Q: What does transition-state theory on HSE06-D3(BJ)//r2SCAN+rVV10 give for the reaction Ge2H6(g) → Ge2H5* + H* (dissociative adsorption) at the two atoms of one dimer (bare Ge and bare Ge) on bare Si(001)-2×1 surface (2.36 nm² cell) (remark: r2SCAN+rVV10 missed its lab check on barriers; a barrierless path may exist)?
A: The log10 of the rate constant in s⁻¹ from the adsorbed state at 800 °C is 8.8 and the log10 of the rate constant in s⁻¹ from the adsorbed state at 1000 °C is 9.3.

Q: What does transition-state theory on rev-vdW-DF2//r2SCAN+rVV10 give for the reaction Si-H* + Si2H6 → Si-SiH3* + SiH4 (ligand exchange on a hydrogen-ended surface) on 2×1-reconstructed Si(100) surface with each dimer atom capped by a single hydrogen atom (1.18 nm² cell) (remark: not checked against measurements)?
A: The log10 of the rate constant (s⁻¹) for reaction from the adsorbed state at 300 °C is -5.6 and the log10 of the rate constant (s⁻¹) for reaction from the adsorbed state at 400 °C is -2.9.